First-principles data

According to DFT-r2SCAN, interstitial H in amorphous In-Ga-Zn oxide (In:Ga:Zn = 10:1:1) (charge +1, as a hydroxyl whose O is bonded to Zn at 1.93 Å, In at 2.08 Å, with the next O 1.51 Å from H) (remark: a learned potential made the glass; this method's wavenumbers just missed their lab check) has a harmonic O–H stretch wavenumber of 3004 1/cm, an O-H bond length of 0.997 Å and a net charge on H by Bader partitioning of 0.64 e.
According to DFT-r2SCAN, interstitial H in amorphous In-Ga-Zn oxide (In:Ga:Zn = 2:1:1) (charge -1, as a hydroxyl whose O is bonded to Zn at 1.91 Å, Zn at 2.00 Å, with the next O 1.69 Å from H) (remark: a learned potential made the glass; this method's wavenumbers just missed their lab check) has a harmonic O–H stretch wavenumber of 3353 1/cm, an O-H bond length of 0.979 Å and a net charge on H by Bader partitioning of 0.60 e.